DFT results

[r2SCAN ΔSCF on r2SCAN+rVV10 geometries] clean Rh(111), surface Rh atom (bonded to 9 Rh, and to 2 C of the adsorbate; 0.2 Å above the adsorbate-free surface's top heavy atom; one of 2 alike) beside reacted MgCp2 (split into C5H5Mg (on Rh) and C5H5 (on Rh)), 1.01 nm⁻² coverage (remark: its lab check passed, but had no case like this; other products may be lower): core-level Rh 3d5/2 binding energy (from the Fermi level, calibrated to one measured line) = 307.15 eV, core-level Rh 3d5/2 binding-energy shift (relative to the substrate's own line) = -0.07 eV, initial-state part of the Rh 3d5/2 shift (relative to the substrate's own line) = -0.32 eV, final-state (screening) part of the Rh 3d5/2 shift (relative to the substrate's own line) = 0.25 eV